Calculated properties

At the r²SCAN+rVV10 level, a surface N atom (bonded to 3 Ga, and to Si of the adsorbate; 0.2 Å above the adsorbate-free surface's top heavy atom) beside the adsorbed product of the step SiMe3(NMe2) → SiMe3* + NMe2* on pristine GaN (10$\bar{1}$0) facet (surface coverage 1.01 nm⁻²) (remark: the product may have lower forms) shows a shortest N-Ga bond distance of 1.98 angstrom, a longest N-Ga bond distance of 2.02 angstrom and a N–Si bond length to the adsorbate of 1.80 angstrom.